Simulation summary

[DD-PBE0 on HSE06 geometries] beta-Si3N4 (space group P63/m), B on Si's site next to a vacancy of N, charge -1, spin 1/2, on the N site with 3 Si at a mean 1.73 Å, about Cs symmetry, nucleus: N with 3 Si at 1.71 to 1.78 Å, 1.78 Å from the atom with the most spin (remark: this charge is never the stable one): ¹⁴N isotropic hyperfine coupling constant = 17.1 MHz, nitrogen-14 anisotropic hyperfine parameter (A∥ − a)/2 = 1.04 MHz, ¹⁴N nuclear quadrupole coupling constant = -2.33 MHz, integrated spin magnetization in the atom's Voronoi volume = 0.024 electrons
[DD-PBE0 on HSE06 geometries] wurtzite GaN (space group P63mc), pair made of a gallium monovacancy and a substitutional silicon impurity at the gallium site, charge 0, spin 1, about C1 symmetry, nucleus: N with 3 Ga at 1.91 to 1.93 Å, 3.6 Å from the atom with the most spin (remark: the ground state is unsure): ¹⁴N isotropic hyperfine coupling constant = 16.9 MHz, nitrogen-14 anisotropic hyperfine parameter (A∥ − a)/2 = 18.6 MHz, ¹⁴N nuclear quadrupole coupling constant = 3.90 MHz, integrated spin magnetization in the atom's Voronoi volume = 0.814 electrons